Computed values

## Sc₂Rh₅Te in Pbam
r²SCAN results
N(EF): 0.46 per eV per atom

## Sc₃Ni₈Pt in R3m
r²SCAN results
N(EF): 0.69 per eV per atom